2H-AlN, Ru on the Al site, charge +2, spin 1/2, about Cs symmetry, nucleus: Al with 4 N at 1.85 to 2.01 Å, 3.03 Å from the atom with the most spin / r2SCAN on HSE06 geometries / ²⁷Al quadrupolar coupling constant 12.5 MHz / Voronoi atomic spin population ρ 0.013 electrons